First-principles data

Crystal & Symmetry & Case & Method & Remark & Result \\
\hline
Sr2PdPtGa4 & Amm2 & - & r²SCAN & - & elastic constant C$_{44}$ 18.4 GPa; elastic constant C$_{55}$ 23.7 GPa; elastic constant C$_{66}$ 50.2 GPa \\
MgSb$_2$S$_4$ & C2/m & - & r2SCAN+rVV10 & - & VB1–VB2 splitting 0.30 eV \\
Zn$_2$VTi$_3$ & P4/mmm & - & r²SCAN & metallic, and in good metals electrons carry most of the heat & Pugh's ratio B/G 2.33; longitudinal sound velocity 5.70 km/s; transverse sound velocity 2.98 km/s; v$_m$ 3.33 km/s; Debye temperature 397 K; minimal lattice thermal conductivity (k$_{min}$) 1.0 W/mK \\
SbAs$_3$Te$_6$ & P2$_1$/m & antimony-121 Mössbauer spectra & r2SCAN+rVV10 & - & isomer shift (IS) at the Sb site relative to InSb -5.27 mm/s; Mössbauer quadrupole coupling of antimony -3.57 mm/s; EFG V$_{zz}$ (Sb) 8.15 ×10²¹ V/m²; Sb quadrupolar asymmetry parameter η$_Q$ 0.86 \\
GaPd$_9$Hf$_2$ & P4/mmm & - & r²SCAN & - & ΔH$_f$ -0.77 eV per atom \\
Zn$_2$AgMg$_5$ & I4/mcm & - & r²SCAN & - & ΔH$_f$ -0.08 eV per atom \\
VAlMgO$_4$ & Imma & - & r2SCAN+U & - & electron effective mass along [001] 3.3 m_e; electron effective mass along [010] 3.7 m_e; m$_e$* along a 6.0 m_e \\
La3MgO & Imm2 & - & r2SCAN+rVV10 & - & EFG V$_{zz}$ (Mg) -0.32 ×10²¹ V/m²; Mg quadrupolar asymmetry parameter η$_Q$ 0.80; abs(C$_Q$) for Mg 1.52 MHz; max. NQR freq. (Mg) 0.416 MHz; EFG V$_{zz}$ (O) 3.44 ×10²¹ V/m²; O quadrupolar asymmetry parameter η$_Q$ 0.08 \\
AlFeLa & C2/m & - & r²SCAN & - & ΔH$_f$ -0.17 eV per atom \\
Ba$_6$AsSe$_2$Cl$_3$ & C2/m & - & r2SCAN+rVV10 & - & average interband dielectric loss factor ε″ over the 800–2500 nm band 0.23 \\
Cs3Er2YS6 & C2/m & - & r2SCAN+rVV10 & - & NN Er–S separation 2.74 Å; NN Y–S separation 2.76 Å; NN Cs–S separation 3.44 Å \\
NpSc$_2$BiO$_8$ & Cmmm & - & r²SCAN & - & E(VB) − E(VB−1) in the spin channel of the valence-band maximum 0.37 eV \\